First-principles data

| crystal | space group | system | theory | remark | result |
|---|---|---|---|---|---|
| an extra Cu atom in hydrogenated amorphous silicon carbonitride (SiCN:H) with 21% H | - | charge +2, Fermi level at mid-gap, mean over cells' lowest sites | r2SCAN | not checked against measurements; the glass is a bond-switching model; the guest binds to a flaw of the glass in some cells; an electronic state is unsure; the glass settled further in some cells | solution energy relative to bulk Cu 3.25 eV; insertion energy relative to an isolated Cu atom -0.64 eV |
| vacuum-separated ZrO2 (100) slab containing 2 cation planes and constructed from the nonpolar orthorhombic structure (space group Pbcn) | - | Miller indices referred to a 5.0 × 5.6 × 5.2 Å cell, clean surface | r2SCAN on r2SCAN+rVV10 geometries | not checked against measurements | energy of the parent bulk crystal relative to the bulk monoclinic (P21/c) phase 125.9 meV per cation |
| Nb5Si3B | P63/mcm, No. 193 | at the r2SCAN equilibrium geometry | LAK + Boltzmann transport with a constant mean free path | not checked against measurements | transverse orbital magnetoresistance Δρ/ρ at Bλ = 100 T nm (averaged over three axes) 4.5 %; transverse orbital magnetoresistance Δρ/ρ at Bλ = 1000 T nm (averaged over three axes) 86 %; longitudinal Lorentz-force magnetoresistance Δρ/ρ_0 (three-axis mean, B × mean free path = 100 T nm) 2.4 %; longitudinal Lorentz-force magnetoresistance Δρ/ρ_0 (three-axis mean, B × mean free path = 1000 T nm) 30 % |
| SiMe3(NMe2) adsorbed on bare bixbyite In2O3(111) | - | associative (non-dissociative) adsorption at 0.56 nm⁻² | HSE06-D3//r2SCAN+rVV10 | not checked against measurements | adsorption energy E_ads (negative = exothermic) -1.46 eV |
| diffusion of the Ni self-interstitial along the Σ11 (113)[1-10] symmetric tilt grain boundary in fluorite NiSi2 | - | - | r2SCAN | not checked against measurements; the defect's lowest form includes an antisite, and might come apart | energy change on moving the defect from bulk NiSi2 to the boundary (negative if energetically favourable) -1.65 eV |
| perovskite CaTiO3 with 1 Sc for Ti and 1 Ta for Ti in 8 formula units | - | lowest arrangement found, stress-free, space group P1 | r2SCAN+rVV10 | not checked against measurements | O weight at the valence band maximum (VBM) 0.95; titanium character of the conduction-band-edge states 0.84; tantalum character of the conduction-band-edge states 0.10 |
| TiN | Fm-3m | slip by 1/2[1-10] on (110), under 2% compressive biaxial strain in the plane | r2SCAN | - | length of the slip vector, b 2.933 Å |
| wurtzite AlN with 12.5% B and 12.5% Y on the cation sublattice | - | fully relaxed, single Al36B6Y6N48 SQS | r2SCAN | - | piezoelectrically stiffened longitudinal sound velocity along the c axis 9.25 km/s |
| m-hafnium dioxide | - | substitutional Si on the Hf site (Si_Hf), charge -1, spin 1/2, about C1 symmetry, nucleus: O with 1 Si at 1.67 Å and 2 Hf at 2.10 to 2.18 Å, 1.67 Å from the atom with the most spin | HSE06 | - | atomic p spin population ρ_p (PAW sphere) 0.040 electrons |
| oxygen vacancy defect in an amorphous Al2O3 capacitor with top and bottom Pt(111) electrodes | - | site coordinated to 2 Al and 1 Pt, 2.3 Å from the electrode's surface plane at interface 1, 9.9×10¹³ cm⁻² | LAK | one site in one model; only metastable here; run without spin; only its sign was checked against measurements | change in the barrier to electrons at the gate electrode (positive when the effective work function goes up) -0.24 eV |
| gas-phase reaction HfCp2Cl2 + cyclo[NHSiH2NHSiH2] → Hf(NHSiH2NHSiH2(cyclo[CHCHCHCHCH]))CpCl2 | - | second reactant: a molecular model of a silazane ring of two Si; surface modeled: silicon nitride | ωB97X-D3(BJ) | the new group bends back onto the metal, which a surface may not allow | Hirshfeld charge of the hafnium atom in the product 0.58 e; net atomic charge on the product's reaction-site Si from Hirshfeld population analysis 0.37 e |
| the gas-phase dissociation AlH(nPr) → AlH + nPr | - | - | PBE0-D3(BJ)//ωB97X-D3(BJ) | not checked against measurements | ΔE_diss(0 K) 1.84 eV |
| amorphous multicomponent oxide with In, Ga and Zn cations in a mole ratio of 1:4:1 | - | O atom (bonded to 3 Ga; 2.63 Å from the defect) at interstitial H (charge -1; as H on metal; nearest metals Ga at 1.6 Å, Ga at 2.2 Å, Ga at 3.2 Å, Ga at 3.3 Å and In at 3.4 Å) | r2SCAN | not checked against measurements; a learned potential made the glass; usually not the lowest form at this charge; includes a lasting rearrangement of the glass; without the cell's charged background, about 0.2 eV higher per unit of positive charge; with the core hole its sign may differ | initial-state contribution to the O 1s binding energy shift from the average over O atoms in the defect-free film -0.90 eV; O 1s BE shift (initial state only, same atom, defective minus pristine) -0.13 eV |
| TiO2 in the rutile structure with Sc on 2 of the Ti sites and 1 O site left vacant in 8 formula units | - | lowest-energy configuration found, relaxed at zero stress, space group Imm2, ideal rutile axes a ≤ b, single domain, clamped, 0 K | PBEsol | the same calculation in r2SCAN+rVV10 missed its lab check; undoped rutile TiO2 comes out much too soft | mean static relative permittivity 40.0; static dielectric constant ε_0 in the a direction 39.3; static permittivity in the b direction 39.3; zero-frequency relative permittivity for E ∥ c 41.3 |
| Al(CH3)2* → Al(CH3)* + CH3* on Al-terminated θ-CuAl2(001) | - | - | harmonic transition-state theory on optB88-vdW//rev-vdW-DF2 | the same calculation in rev-vdW-DF2 missed its lab check on barriers | log10 of the forward rate constant in s⁻¹ at 200 °C 12.2; log10 of the forward rate constant in s⁻¹ at 300 °C 12.3; log10 of the forward rate constant in s⁻¹ at 400 °C 12.4; common logarithm of the rate constant of the back reaction in s⁻¹ per site, at 300 °C and unit coverages 9.1 |
| inward diffusion of O at the Al-terminated Al3Ta(110) surface | - | the most weakly bound atom of an adsorbed layer of 10.0 O atoms/nm² (7 per cell), with the others left on the surface, from its most stable site up to 2.15 Å deep to that 2.15 to 5 Å deep | r2SCAN+rVV10 on rescaled rev-vdW-DF2 geometries | not checked against measurements; metastable, as a structure with another adatom moved lies over 1 eV lower | overall barrier height excluding zero-point energy 2.30 eV |
| gas-phase electron–AlH(NH3) collision process yielding the Al(NH3)⁺ fragment ion, a neutral H atom and 2 free electrons | - | - | CCSD(T)//ωB97X-D3(BJ) | not checked against measurements | thermochemical threshold at 0 K 8.05 eV |
| amorphous Ga-Zn oxide (Ga:Zn = 5:1) | - | O atom (bonded to 2 Ga and 1 Zn; 3.78 Å from the defect) at interstitial H (charge -1; as a hydroxyl; nearest metals Zn at 2.4 Å, Ga at 2.4 Å, Ga at 2.9 Å, Ga at 3.1 Å and Ga at 3.6 Å) | r2SCAN | not checked against measurements; a learned potential made the glass; metals trap two of the electrons, and in HSE06 such forms are almost never as stable as charge +1; includes a lasting rearrangement of the glass; without the cell's charged background, about 0.2 eV higher per unit of positive charge; with the core hole its sign may differ | initial-state contribution to the O 1s binding energy shift from the average over O atoms in the defect-free film -0.17 eV; O 1s BE shift (initial state only, same atom, defective minus pristine) -0.03 eV |
| monoclinic (P21/c) HfO2 with Gd on 3.12% of the cation sites and Ta on 3.12% of the cation sites | - | stress-free, one quasi-random Hf30GdTaO64 cell | LDA | not checked against measurements | ε_∞ (mean) 5.01 |
| α-quartz silicon dioxide | P3221, No. 154 | Si self-interstitial (Si_i), charge +1, spin 1/2, about C1 symmetry, nucleus: Si with 3 O at 1.59 to 1.62 Å and 1 Si at 2.30 Å, 2.3 Å from the atom with the most spin | HSE06 | the state is in doubt | local spin population from Voronoi analysis 0.139 electrons; local s-channel spin population (PAW-sphere projection) 0.030 electrons; atomic p spin population ρ_p (PAW sphere) 0.045 electrons; N_d↑ − N_d↓ in the atom's PAW sphere 0.010 electrons |
| Ag(111) slab, initially bare, with I surface coverage of 4.6 atoms per square nanometre | - | reaction 1/2 I2(g) → I(surface), surface area of 0.86 nm² per cell | rev-vdW-DF2//r2SCAN+rVV10 | r2SCAN+rVV10 missed its lab check | mean reaction energy between zero coverage and this coverage -1.56 eV; interval-averaged reaction energy (coverage from 3.5/nm² to the current coverage) -1.59 eV |
| Cl substituting for Si at the coincidence interface of tetragonal MoSi2(110) with Ti-terminated TiN(111) | - | one solute atom per 0.71 nm², matched at 4:9 surface cells, rotated by 0.1°, TiN strained by 0.9% and 0.6% | RPBE | the same calculation in r2SCAN missed its lab check; an idealized interface, with no sites tried inside the TiN; the conductor would break within itself first | Δ(2γ_int) per solute atom in the Rice-Wang model, solute on the MoSi2 fracture surface (negative = embrittling) -3.31 eV |
| pair of neutral Cr and Sn atoms in vacuum | - | lowest electronic state found, interaction energy divided by the bare nuclear Coulomb repulsion | scalar-relativistic r2SCAN | not checked against measurements | interatomic screening function at 2.2 Å separation -5.34e-05; interatomic screening function at 2.4 Å separation -0.000149 |
| alpha-aluminium oxide | - | interstitial Fe (Fe_i), charge -1, spin 1/2, about C1 symmetry, nucleus: Fe with 3 O at 1.86 to 2.08 Å and 3 Al at 2.14 to 2.26 Å, part of the defect and with the most spin | HSE06 | transition-metal guests' couplings missed their lab check; this charge is never the stable one; the orbital term is left out, and may be large | isotropic ⁵⁷Fe hyperfine coupling constant A_iso -42.8 MHz; anisotropic ⁵⁷Fe hyperfine coupling constant b (A∥ = a + 2b) -15.8 MHz |